Calculated properties

## wurtzite CdTe, Cd-site Mn, 1/18 substitution
r2SCAN results
substitutional energy: -0.06 eV

## Nb<sub>3</sub>S<sub>5</sub> (space group P1, no. 1), Nb-site Zr (site 3 of 6), 1/12 substitution
GAM results
remark: doubtful: it includes the strain energy of another functional's geometry
substitutional energy: -0.65 eV

## AgAlTe<sub>2</sub> (space group I-42d, no. 122), Ag-site Zn, 1/8 substitution
PBEsol results
substitutional energy: 0.76 eV

## Sr2AuZn5 (space group P21/m), Li substituting for Au, 1 in 4
PBEsol results
substitutional energy: 1.39 eV

## ZrCuAl<sub>2</sub> (space group C2/m, no. 12), Zr-site Ta (16-fold site), 1/9 substitution
r2SCAN results
substitutional energy: 0.82 eV

## KLaSiSe4 (space group P21), Ga substituting for Si, 1 in 4
r2SCAN results
substitutional energy: 0.96 eV

## Ti<sub>4</sub>NiGaN<sub>2</sub> (space group P-6m2, no. 187), Ga-site Ge, 1/4 substitution
PBEsol results
substitutional energy: -0.27 eV

## LaCO (space group C2/m), As substituting for C, 1 in 8
r2SCAN results
remark: doubtful: it includes the strain energy of another functional's geometry
substitutional energy: 2.15 eV